Simulation summary

Within r2SCAN+rVV10, a shorted capacitor of wurtzite Al0.67Sc0.33N (0001) between NbO2-ended SrNbO3(001) electrodes (8 cation planes thick, ordered alloy with zigzag chains of the rarer cation, cubic perovskite SrNbO3 strained to fit the film, abrupt single-domain model, polarity named as it started, at the interface that the polarization points toward) (remark: not checked against measurements; the film didn't stay uniform, so its phase and any polarization are only the starting ones) is found to have a N_contacts/A for N(film)–Nb(electrode) of 6.0 per nm², a minimum distance between N in the film and Nb in the electrode of 2.30 Å, an average N(film)–Nb(electrode) contact distance of 2.46 Å, a N_contacts/A for Al(film)–Nb(electrode) of 12.1 per nm², a minimum distance between Al in the film and Nb in the electrode of 2.59 Å and an average Al(film)–Nb(electrode) contact distance of 2.85 Å.